Calculated properties

At the optB86b-vdW on r²SCAN geometries level, Si-site Co in tantalum disilicide (TaSi2) in P6222, no. 180 shows a local magnetic moment on Co of 0.3 Bohr magnetons.

At the r²SCAN with half a core hole level, an O atom (neighbours Ga at 1.88 Å (which has 4 O), Zn at 1.90 Å (4 O), Zn at 1.95 Å (4 O), Zn at 2.10 Å (4 O)) in amorphous 3:1:2 indium-gallium-zinc oxide (quenched, defect-free, sample ID 4, 1 eV broadening applied, energy calibrant: measured ZnO peak) (remark: not checked against measurements; a learned potential made the glass) shows an O K-edge XAS peak cross-section (1st of 2 peaks) of 1.51 Mb and a X-ray absorption cross-section σ at the 2nd of 2 O K-edge peaks of 0.48 Mb.

According to r²SCAN, moly disilicide (MoSi2) in I4/mmm, no. 139 (C11b-type structure, isotropic in-plane tensile strain in (110), perpendicular lattice spacing optimized) (remark: not checked against measurements; approximate; only a few wavevectors were tested) has a soft-phonon-limited theoretical strength (true stress) of 29.6 GPa and an equibiaxial engineering strain at the onset of instability of 8.6 %.

According to rev-vdW-DF2, the reaction 2 Ni(tmeda)Cl2(g) + 4 SiHCl3(g) → Ni2Si(s) + 2 tmeda(g) + 3 SiCl4(g) + 4 HCl(g) (tmeda: tetramethylethylenediamine) (remark: this method missed its lab check, putting depositions too far uphill) has an electronic energy of reaction of -0.33 eV, a Gibbs free energy of reaction at 200 °C and 1 bar partial pressure of each gas of -2.61 eV, a Gibbs free energy of reaction at 300 °C and 1 bar partial pressure of each gas of -3.03 eV and a Gibbs free energy of reaction at 400 °C and 1 bar partial pressure of each gas of -3.45 eV.

According to r²SCAN with semicore states, an O atom (bonded to 2 In and 1 Ga at 1.88 to 2.21 Å) in amorphous 1:3:6 indium-gallium-zinc oxide (pristine, quenched model 2) (remark: such values missed their lab check; a learned potential made the glass; the sign means little, as η is near 1) has a ¹⁷O quadrupolar coupling constant C_Q of 1.99 MHz.

According to r²SCAN+rVV10//rev-vdW-DF2, the reaction Al(CH3)ClI* → Al(CH3)Cl* + I* on Al/Sc-terminated Al3Sc(111) (remark: this method puts whole depositions too far uphill) has a reaction energy E_rxn, non-interacting separate adsorbates of -0.18 eV.

According to PBE0-D3(BJ)//ωB97X-D3(BJ), the gas-phase dissociative ionization e⁻ + HfF2(NMe2)2 → HfF(NMe2)2 + F⁺ + 2 e⁻ (remark: not checked against measurements) has a thermochemical threshold at 0 K of 24.21 eV.

At the CCSD(T)//ωB97X-D3(BJ) level, gas-phase InCl(NH3) fragmenting into In(NH3) and atomic chlorine (remark: not checked against measurements) shows a bond dissociation energy (BDE) at 0 K of 4.53 eV.

At the RPBE level, a vacant Ti site in rocksalt titanium(IV) carbide (remark: not checked against measurements) shows an isotropic elastic dipole (positive for lattice expansion) of -0.7 eV.

According to DD-RSH-CAM, Pb-site Ru in tetragonal lead(II) titanate has a full width at half maximum of the emission band at 300 K for electron capture at charge +1 of 0.69 eV.

According to r²SCAN with semicore states, an O atom (bonded to 3 In and 1 Zn at 1.98 to 2.12 Å) in amorphous InZnO_x (In/Zn = 2/1) (pristine, quenched model 1) (remark: such values missed their lab check; a learned potential made the glass) has a ¹⁷O quadrupolar coupling constant C_Q of -1.53 MHz.

According to PBE0-D3(BJ), the gas-phase reaction BiH2(OtBu) → BiH2(OH) + Me2C=CH2 has a magnitude of the imaginary frequency at the transition state of 1689 cm⁻¹, a RTS(C-H) for bond breaking of 1.407 angstrom, a RTS(O-C) for bond breaking of 1.892 angstrom and a forming O-H bond length in the transition state of 1.211 angstrom.

At the LDA level, perovskite BaTiO3 with 1 Ti substituting for Ba and 1 Ba vacancy per 8 formula units (configuration: lowest-energy found, stress: none, space group: Pm, axes: pseudocubic (a ≤ b ≤ c)) (remark: the same calculation in r2SCAN+rVV10 missed its lab check; the cell is polar, so this may be a frozen ferroelectric's response) shows an ω_soft (E ∥ a) of 81 cm⁻¹, a soft phonon frequency for polarization along b of 200 cm⁻¹, a c-axis soft-mode frequency of 172 cm⁻¹, a relative contribution of the soft mode to the lattice dielectric constant along a of 0.31, a Δε_soft/ε_ion along b of 0.23 and a relative contribution of the soft mode to the lattice dielectric constant along c of 0.12.

At the LC-ωPBE-D3(BJ)/SMD//B3LYP-D4 level, the aqueous cleavage of the Si-C bond of Si(OH)3-C2H5 (a cluster model of a low-k film, as made or after a plasma) by water (3 further explicit waters, in pure water, dissociative path) (remark: this method missed its lab check; the change with temperature is unreliable) shows a common logarithm of the transition-state theory (TST) rate per bond per second in pure water at 80 °C of -18.9 and a common logarithm of the transition-state theory (TST) rate per bond per second in pure water at 160 °C of -14.7.

According to LAK on r²SCAN geometries, an O atom (bonded to 2 In and 1 Ga; 2.63 Å from the defect) at an O vacancy holding one H (charge -1; as H on metal; the missing O was bonded to 2 In, 1 Ga and 1 Zn; nearest metals In at 1.5 Å, In at 1.8 Å, In at 2.6 Å, In at 2.8 Å and Ga at 3.4 Å) in amorphous 2:3:1 indium-gallium-zinc oxide (remark: such values missed their lab check; a learned potential made the glass; metals trap two of the electrons, and in HSE06 such forms are almost never as stable as charge +1) has a ¹⁷O quadrupolar coupling constant C_Q of 3.87 MHz.

At the r²SCAN with HSE06 band edges level, interstitial Zn in tetragonal zirconium(IV) oxide (Δμi = 0 for all elements, relative to the elemental phases) (remark: a lower state may be missing; not checked against measurements) shows a defect formation energy at mid-gap of 1.89 eV and a most stable charge state with the Fermi level at midgap of 2 e.

At the r²SCAN+rVV10 level, a coherent epitaxial Al film on Pd(110) shows an in-plane biaxial strain relative to the film's own bulk fcc (110) (positive = tensile) of -2.5 %.

At the rev-vdW-DF2 level, the reaction N2H4* + O* → NH2NH* + OH* on Ru(0001) precovered with 5.9 O per nm² (1.02 nm² cell) shows a r(N···H) of the scissile bond in the transition structure of 1.36 angstrom, a H-O bond length in the transition state (forming bond) of 1.17 angstrom, a ν_imag of the transition state (magnitude, slab frozen) of 913 cm⁻¹, a Q_ads^TS (Bader, net) of -0.64 e and a ZPVE correction to the forward barrier height of -0.15 eV.

According to optB88-vdW//rev-vdW-DF2, H loss from C2H4* to give CH2CH* and H* on the N-terminated (10-11) facet of epsilon-TaN (remark: not checked against measurements) has a reaction energy E_rxn, non-interacting separate adsorbates of -0.39 eV.

At the r²SCAN+rVV10 level, a shorted capacitor of tetragonal (P4mm) BaTiO3 (001) between Ag(001) electrodes (17 cation planes thick, ending in TiO2, fcc Ag strained to fit the film, abrupt single-domain model) (remark: not checked against measurements; carriers spilled into the film in r2SCAN+rVV10, so barriers and fields reflect a pinned band edge, not the interface) shows a mid-film out-of-plane polarization as a fraction of the bulk value of 59 %.

At the TASK level, H interstitial near the nitrided SiO2/4H-SiC interface on the polar (0001) and (000-1) faces (4.9 Å into the 4H-SiC from interface 1, the Si face, (0001), of 4H-SiC against nitrided SiO2, bonded to 1 C + 1 Si at charge +1, bonded to 4 Si at charge -1) (remark: one site in one model; a metastable level in HSE06; the same calculation in HSE06 missed its lab check) shows an Et − Ev (+1/0), 4H-SiC of 2.19 eV.

At the rev-vdW-DF2 level, SiCl3CH2CHCH2* → SiCl2CH2CHCH2* + Cl* on the Si-terminated CoSi2(111) surface (remark: not checked against measurements) shows a reaction energy E_rxn, non-interacting separate adsorbates of -0.95 eV.

According to r²SCAN on r²SCAN+rVV10 geometries, one CH4 molecule in organosilicate glass (SiCOH) in porous form (methyl:Si = 2:3, cell formula Si27C18O45H54) (at the minimum-energy site of one simulation cell, centre 2.55 Å from the closest atom of the guest-free glass, closest contact H···H = 2.34 Å) (remark: not checked against measurements; the glass is a bond-switching model) has a solution energy (relative to the free gas, negative if bound) of -0.04 eV.

According to PBEsol on r²SCAN+rVV10 geometries, an m-Hf0.5Zr0.5O2 (-111) slab in vacuum (P21/c, 5 cation layers) (Hf/Zr/Hf/Zr plane sequence, bare faces) (remark: not checked against measurements) has a surface formation energy (mean of both faces) of 1.1 J/m^2, an energy with respect to the bulk monoclinic (P21/c) phase of 309.2 meV per cation and a size of the vacuum-level shift from one face to the other of 0.00 eV.